Simulation summary

At the HSE06+D3(BJ) level, NbSn2Te3SSe2 [Cm] (remark: doubtful: it includes the strain energy of another functional's geometry) shows an energy of mixing ΔE_mix (reference states: NbSn2S4Se2 and NbSn2Te4Se2, both in space group C2/m) of -5.098 meV/atom.